A Ga atom occupying a Hf lattice site in ordered Hf0.5Zr0.5O2 in Pc, monoclinic (overall spin moment 0 μB when the defect charge is -1, 1 μB when it is -2) was studied in r2SCAN (remark: one charge is never the lowest (negative U); one charge would lose its carrier to a band; from an extrapolated curve; such values missed their lab check), where its relaxation energy (charge -2, from the geometry of charge -1) equals 0.95 eV and its Huang Rhys factor (charge -2, from the geometry of charge -1) equals 30.
Within HSE06, an Ir atom occupying a Si lattice site in β-silicon nitride (overall spin moment 0 μB when the defect charge is -3, 1 μB when it is -4) (remark: an unsure charge correction; such values missed their lab check) is found to have a relaxation energy (charge -3, from the geometry of charge -4) of 1.16 eV, a Huang Rhys factor (charge -3, from the geometry of charge -4) of 38, an effective phonon energy (charge -3, along the -3/-4 configuration coordinate) of 26 meV, a relaxation energy (charge -4, from the geometry of charge -3) of 1.11 eV, a Huang Rhys factor (charge -4, from the geometry of charge -3) of 35 and an effective phonon energy (charge -4, along the -3/-4 configuration coordinate) of 27 meV.
Within r2SCAN, a vacancy of O in α-Al2O3 in R-3c (net spin 1 μB at charge +1 and 0 μB at charge 0) (remark: such values missed their lab check) is found to have a relaxation energy (charge +1, from the geometry of charge 0) of 1.64 eV, a Huang Rhys factor (charge +1, from the geometry of charge 0) of 26, an effective phonon energy (charge +1, along the +1/0 configuration coordinate) of 55 meV, a relaxation energy (charge 0, from the geometry of charge +1) of 1.58 eV, a Huang Rhys factor (charge 0, from the geometry of charge +1) of 26 and an effective phonon energy (charge 0, along the +1/0 configuration coordinate) of 54 meV.
A vacancy on the Si sublattice in alpha-quartz silica in P3_221, trigonal (net magnetization 1 μB (q = -1), 0 μB (q = -2), metastable geometry for q = -2) was studied in HSE06 (remark: one charge is never the lowest (negative U); such values missed their lab check), where its relaxation energy (charge -1, from the geometry of charge -2) equals 1.28 eV and its relaxation energy (charge -2, from the geometry of charge -1) equals 1.51 eV.
A vacancy on the N sublattice in disilicon dinitride oxide (Si2N2O) in Cmc2_1, orthorhombic (overall spin moment 0 μB when the defect charge is +3, 1 μB when it is +2) was studied in r2SCAN (remark: the same atoms are lower as another defect; one charge is never the lowest (negative U); from an extrapolated curve; such values missed their lab check), where its relaxation energy (charge +3, from the geometry of charge +2) equals 1.69 eV.
A Cl atom occupying a C lattice site in 4H-silicon carbide (h configuration on the C sublattice, M(q = +2) = 1 μ_B, M(q = +1) = 0 μ_B) was studied in HSE06 (remark: the spin is unsure; such values missed their lab check), where its relaxation energy (charge +2, from the geometry of charge +1) equals 0.44 eV, its Huang Rhys factor (charge +2, from the geometry of charge +1) equals 7.1, its effective phonon energy (charge +2, along the +2/+1 configuration coordinate) equals 56 meV, its relaxation energy (charge +1, from the geometry of charge +2) equals 0.30 eV, its Huang Rhys factor (charge +1, from the geometry of charge +2) equals 4.6 and its effective phonon energy (charge +1, along the +2/+1 configuration coordinate) equals 54 meV.
Within DD-r2SCAN, an interstitial H atom in germanium (Ge) (overall spin moment 0 μB when the defect charge is +1, 1 μB when it is 0) (remark: one charge is never the lowest (negative U); depends on the cell's size; such values missed their lab check) is found to have a relaxation energy (charge +1, from the geometry of charge 0) of 0.02 eV, a Huang Rhys factor (charge +1, from the geometry of charge 0) of 1.1, an effective phonon energy (charge +1, along the +1/0 configuration coordinate) of 17 meV, a relaxation energy (charge 0, from the geometry of charge +1) of 0.01 eV, a Huang Rhys factor (charge 0, from the geometry of charge +1) of 0.87 and an effective phonon energy (charge 0, along the +1/0 configuration coordinate) of 13 meV.
Within DD-r2SCAN, a Zr atom occupying a Hf lattice site in monoclinic hafnium oxide in P2_1/c, monoclinic (overall spin moment 0 μB when the defect charge is 0, 1 μB when it is -1) (remark: from an extrapolated curve; such values missed their lab check) is found to have a relaxation energy (charge -1, from the geometry of charge 0) of 0.81 eV and a Huang Rhys factor (charge -1, from the geometry of charge 0) of 17.
Within r2SCAN, an Al atom occupying a Ga lattice site next to a vacancy on the O sublattice in IGZO (InGaZnO4) in P2/m, monoclinic (no cation disorder, O site with first shell of 1 Ga + 3 In at mean distance 2.15 Å, net spin moment 0 μB in charge state +2 and 1 μB in charge state +1) (remark: one charge is never the lowest (negative U); the pair isn't bound at some charges; one charge would lose its carrier to a band; from an extrapolated curve; such values missed their lab check) is found to have a relaxation energy (charge +1, from the geometry of charge +2) of 0.59 eV and a Huang Rhys factor (charge +1, from the geometry of charge +2) of 23.
A Ga-on-N antisite defect in gallium nitride (GaN) (overall spin moment 2 μB when the defect charge is +2, 3 μB when it is +1) was studied in HISS (remark: such values missed their lab check), where its relaxation energy (charge +2, from the geometry of charge +1) equals 0.73 eV, its Huang Rhys factor (charge +2, from the geometry of charge +1) equals 27, its effective phonon energy (charge +2, along the +2/+1 configuration coordinate) equals 23 meV, its relaxation energy (charge +1, from the geometry of charge +2) equals 0.91 eV, its Huang Rhys factor (charge +1, from the geometry of charge +2) equals 26 and its effective phonon energy (charge +1, along the +2/+1 configuration coordinate) equals 31 meV.
B on Si's site next to interstitial Ni in diamond cubic Si in Fd-3m (net spin 1 μB at charge 0 and 0 μB at charge -1) was studied in r2SCAN (remark: from an extrapolated curve; such values missed their lab check), where its relaxation energy (charge 0, from the geometry of charge -1) equals 0.17 eV.
A vacancy on the Ga sublattice in beta-gallium oxide in C2/m, monoclinic (at the Ga site with 4 O neighbors (average distance 1.84 Å), spin moment 1 μB in the -2 charge state and 0 μB in the -3 charge state, with the -2 charge state in a metastable structure) was studied in HISS (remark: one charge is never the lowest (negative U); such values missed their lab check), where its relaxation energy (charge -2, from the geometry of charge -3) equals 1.37 eV, its Huang Rhys factor (charge -2, from the geometry of charge -3) equals 40, its effective phonon energy (charge -2, along the -2/-3 configuration coordinate) equals 30 meV, its relaxation energy (charge -3, from the geometry of charge -2) equals 1.59 eV, its Huang Rhys factor (charge -3, from the geometry of charge -2) equals 40 and its effective phonon energy (charge -3, along the -2/-3 configuration coordinate) equals 36 meV.
Se on Si's site in zinc-blende SiGe in F-43m (an ordered alloy, net spin 1 μB at charge +1 and 0 μB at charge 0) was studied in HISS (remark: such values missed their lab check), where its relaxation energy (charge +1, from the geometry of charge 0) equals 0.03 eV, its Huang Rhys factor (charge +1, from the geometry of charge 0) equals 0.91, its effective phonon energy (charge +1, along the +1/0 configuration coordinate) equals 28 meV, its relaxation energy (charge 0, from the geometry of charge +1) equals 0.03 eV, its Huang Rhys factor (charge 0, from the geometry of charge +1) equals 0.90 and its effective phonon energy (charge 0, along the +1/0 configuration coordinate) equals 28 meV.
A vacancy on the Si sublattice in hafnon (hafnium silicate) (overall spin moment 2 μB when the defect charge is -2, 1 μB when it is -3) was studied in DD-r2SCAN (remark: one charge is never the lowest (negative U); the spin is unsure; such values missed their lab check), where its relaxation energy (charge -2, from the geometry of charge -3) equals 1.69 eV, its Huang Rhys factor (charge -2, from the geometry of charge -3) equals 60, its effective phonon energy (charge -2, along the -2/-3 configuration coordinate) equals 24 meV, its relaxation energy (charge -3, from the geometry of charge -2) equals 1.71 eV, its Huang Rhys factor (charge -3, from the geometry of charge -2) equals 61 and its effective phonon energy (charge -3, along the -2/-3 configuration coordinate) equals 24 meV.
An interstitial Ta atom in 1T-hafnium disulfide was studied in r2SCAN+rVV10 with HSE06 band edges (remark: a lower state may be missing; unreliable, as a larger cell changes the relaxation energy greatly), where its relaxation energy (hole capture at charge +2) equals 0.33 eV.
An interstitial Mo atom in ordered InAs0.25P0.75 in P-43m, cubic (ordered alloy) was studied in DD-RSH-CAM (remark: a lower state may be missing; unreliable, as a larger cell changes the relaxation energy greatly; this method missed its lab check on levels), where its relaxation energy (electron capture at charge +3) equals 0.16 eV and its mean phonon energy (electron capture at charge +3) equals 19 meV.
A vacancy on the Al sublattice in aluminum nitride (AlN) (overall spin moment 2 μB when the defect charge is +1, 3 μB when it is 0) was studied in HISS (remark: may be a broken-symmetry spin state; such values missed their lab check), where its relaxation energy (charge +1, from the geometry of charge 0) equals 0.77 eV, its Huang Rhys factor (charge +1, from the geometry of charge 0) equals 11, its effective phonon energy (charge +1, along the +1/0 configuration coordinate) equals 63 meV, its relaxation energy (charge 0, from the geometry of charge +1) equals 0.59 eV, its Huang Rhys factor (charge 0, from the geometry of charge +1) equals 8.1 and its effective phonon energy (charge 0, along the +1/0 configuration coordinate) equals 62 meV.
Substitutional Mo in carbon (C) in Fd-3m, cubic (overall spin moment 1 μB when the defect charge is +1, 2 μB when it is 0) was studied in r2SCAN (remark: such values missed their lab check), where its relaxation energy (charge +1, from the geometry of charge 0) equals 0.08 eV, its Huang Rhys factor (charge +1, from the geometry of charge 0) equals 1.3, its effective phonon energy (charge +1, along the +1/0 configuration coordinate) equals 60 meV, its relaxation energy (charge 0, from the geometry of charge +1) equals 0.13 eV, its Huang Rhys factor (charge 0, from the geometry of charge +1) equals 1.7 and its effective phonon energy (charge 0, along the +1/0 configuration coordinate) equals 76 meV.